| crystal | functional | result |
|---|---|---|
| film of Pm-3m ScPt₃(100) on I4/mmm Ca₄P₂O(001) | r2SCAN+rVV10 | shortest distance across 2.50 Å; interface dipole 2.89 eV |
| film of Fm-3m Cu(111) on P4₂/ncm AuBr(001) | r2SCAN+rVV10 | shortest distance across 2.84 Å; interface dipole 0.427 eV |
| P63/mmc Sr(0001) on F-43m CdSe(110) | r2SCAN+rVV10 | shortest distance across 2.87 Å; interface dipole -1.65 eV |
| P-6m2 WC(11-20) on P-3m1 Pd3P2S8(0001) | r2SCAN+rVV10 | shortest distance across 1.74 Å; interface dipole -0.892 eV |
| Im-3m K(110) on Cmc21 Zn2PN3(100) | r2SCAN+rVV10 | shortest distance across 2.62 Å; interface dipole -1.15 eV |
| film of Fm-3m Cu(111) on Fdd2 PdF₄(110) | r2SCAN+rVV10 | shortest distance across 1.91 Å; interface dipole -3.51 eV |
| film of Pm-3m MgPd(111) on Pmn2₁ Cu₂CdSiSe₄(010) | r2SCAN+rVV10 | shortest distance across 2.53 Å; interface dipole -0.163 eV |
| film of Fm-3m Yb(111) on F-43m BP(111)B | r2SCAN+rVV10 | shortest distance across 2.88 Å; interface dipole -2.04 eV |
| film of Ibam V₆Si₅(110) on Pmn2₁ Te₂SO₇(010) | r2SCAN+rVV10 | shortest distance across 2.11 Å; interface dipole -0.637 eV |
| film of P6/mmm VB₂(10-11) on I4₁/amd TiO₂(101) | r2SCAN+rVV10 | shortest distance across 1.41 Å; interface dipole -0.355 eV |
| film of Fm-3m NdSe(100) on I4/mcm KN₃(001) | r2SCAN+rVV10 | shortest distance across 2.73 Å; interface dipole 0.146 eV |
| film of Fm-3m Pt(110) on P2/c LuTaO₄(010) | r2SCAN+rVV10 | shortest distance across 2.07 Å; interface dipole 0.464 eV |
| film of Fm-3m Ag(110) on Pnma BaCu₂S₂(101) | r2SCAN+rVV10 | shortest distance across 2.52 Å; interface dipole -0.0139 eV |
| film of Fm-3m Al(111) on C2/m AlNbO₄(20-1), fit 4 | r2SCAN+rVV10 | shortest distance across 1.88 Å; interface dipole 0.379 eV |
| film of Cmcm TiSi₂(010) on P-42₁m BaSe₃(001) | r2SCAN+rVV10 | shortest distance across 2.46 Å; interface dipole -1.18 eV |
| film of Fm-3m Ac(100) on F-43m InAs(100) | r2SCAN+rVV10 | shortest distance across 3.06 Å |